DFT results

At the HSE06 level, interstitial H near the interfaces of SiO<sub>2</sub> on 4H-SiC(0001) and (000-1) (0.6 Å into the amorphous SiO2 from interface 1, the Si face, (0001), of 4H-SiC against SiO2, bonded to 1 Si at charge +1, bonded to 1 Si at charge -1) (remark: one site in one model; this method missed its lab check) shows a transition level above valence band of 4H-SiC (+1/0) of 1.38 eV, a transition level below conduction band of 4H-SiC (+1/0) of 1.75 eV, a transition level above valence band of amorphous SiO2 (+1/0) of 3.59 eV, a transition level below conduction band of amorphous SiO2 (+1/0) of 3.88 eV, a transition level above valence band of 4H-SiC (0/-1) of 2.25 eV and a transition level below conduction band of 4H-SiC (0/-1) of 0.89 eV. At the transition-state theory on optB88-vdW//r2SCAN+rVV10 level, the reaction [C5H7O2]* + RuCpEt(CO)2 → [C5H7O2]Ru(C5H5)Et(CO)* + CO (RuCpEt(CO)2 = dicarbonyl(cyclopentadienyl)(ethyl)ruthenium) at a full inhibitor layer of acetylacetone (enol) (bound by Hacac → C5H7O2* + ½ H2; 2.5 per nm²), less one molecule per cell, on bare ruthenium(0001) (surface cell area 1.57 nm², p = 10 Pa) (remark: not checked against measurements; from a constrained structure, not a true saddle; with estimated vibrations) shows a log10 of the rate constant of the reaction from the adsorbed state in s⁻¹ (250 °C) of -0.2. At the harmonic transition-state theory on rev-vdW-DF2 level, the surface reaction SiH<sub>2</sub>F<sub>2</sub>_ads → SiH<sub>2</sub>F_ads + F_ads on single-crystal Rh(211) (remark: this method missed its lab check on barriers; a bond is so stretched that an adsorbate may be little more than its pieces; it probably has a faster way to split; only an estimate, as no saddle converged; a reactant or product has no intact minimum) shows a log10 of the backward rate constant in s⁻¹ (300 °C, per site at unit coverages) of 12.7. At the RPBE//rev-vdW-DF2 level, the reaction Mo((CH3)3CN)Cl2* → MoCl2* + (CH3)3CN* on Mo(110) (remark: a bond is so stretched that an adsorbate may be little more than its pieces) shows an activation barrier from the adsorbed reactant of 0.57 eV. According to r2SCAN+rVV10 on rescaled rev-vdW-DF2 geometries, the Nb_Ni defect 1.7 Å beneath the Ni/Si-terminated (111) surface of NiSi (axis convention b < a < c) (remark: the same calculation in rev-vdW-DF2 missed its lab check on pure metals; metastable, as a structure with a displaced host atom lies lower) has a substitution energy (Nb taken from solid Nb, Ni returned to ferromagnetic solid Ni) of 1.34 eV and a segregation energy (from the like site 4.0 Å deep, negative if this site is favored) of -0.45 eV. According to r2SCAN+rVV10, the reaction Si-O + HF → Si-F + H-O of one molecule with one Si-O bond in amorphous Al2SiO5 (at one 1.7 Å bond picked as typical, with the attacked Si bonded to 4 O, and the leaving O to 2 Si and 1 Al at angles of 92° and 139° to the bond) (remark: a learned potential made the glass; other bonds change too; includes a lasting rearrangement of the glass) has a zero-point correction to the energy of the molecule beside the bond before it reacts (relative to the free gas and the empty glass) of 0.05 eV, a zero-point correction to the transition-state energy (relative to the free gas and the empty glass) of -0.01 eV and a zero-point correction to the reaction energy (from the free gas and the empty glass) of 0.11 eV. According to r²SCAN, a Ga atom (bonded to 3 O and 1 H; to 4 O without the defect; 1.90 Å from the defect) at an O vacancy holding two H (charge +2; as one H on metal and a hydroxyl; the missing O was bonded to 2 Ga and 1 Zn; nearest metals Ga at 1.7 Å, Ga at 1.9 Å, In at 4.0 Å, Ga at 4.0 Å and Zn at 4.2 Å) in amorphous InGaZnO4 of low density (5.24 g/cm³) (remark: not checked against measurements; a learned potential made the glass; without the cell's charged background, about 0.2 eV higher per unit of positive charge; with the core hole its sign may differ) has an initial-state Ga 1s binding-energy shift (relative to its element's mean in the defect-free film) of 0.60 eV and an initial-state Ga 1s binding-energy shift (relative to the same atom without the defect) of 0.75 eV. According to LAK ΔSCF on r2SCAN geometries, an O atom (neighbours In at 2.08 Å (which has 6 O), In at 2.16 Å (5 O), In at 2.26 Å (5 O), In at 2.26 Å (6 O)) in amorphous InGaZnO_x (In/Ga/Zn molar ratio 2/1/1) (defect-free quenched configuration #3) (remark: not checked against measurements; a learned potential made the glass) has a core-level O 1s binding-energy shift (relative to its element's mean in the defect-free film) of 0.16 eV. At the B2GP-PLYP-D3(BJ)//ωB97X-D3(BJ) level, the gas-phase dissociation EtCpH → C7H9 (SMILES C[CH]C1=CC=CC1) + H (parent molecule: 1-ethylcyclopentadiene) (remark: not checked against measurements; spin-contaminated) shows a bond dissociation energy at 0 K of 3.34 eV. According to optB88-vdW//rev-vdW-DF2, AlF<sub>2</sub>* → AlF* + F* on Al/Rh-terminated RhAl(110) (remark: this method puts whole depositions too far uphill) has a reaction energy (each species adsorbed separately) of 0.68 eV. At the LDA level, ZrO<sub>2</sub> + 6.25 at.% Y (cation basis), orthorhombic Pbca, antipolar, with 1.56% of O sites empty to balance the dopant charge (in-plane lattice fixed to the polar phase's (001) plane at +3% biaxial strain, most stable orientation of this phase, one Zr<sub>30</sub>Y<sub>2</sub>O<sub>63</sub> special quasirandom structure) (remark: not checked against measurements) shows an energy relative to the polar Pca21 film of -27.4 meV per formula unit. At the r2SCAN+rVV10 level, one Se atom on free-standing monolayer h-BN with a divacancy (in the landing configuration) (remark: bonds of the sheet break open) shows a net spin moment of 0.00 μB.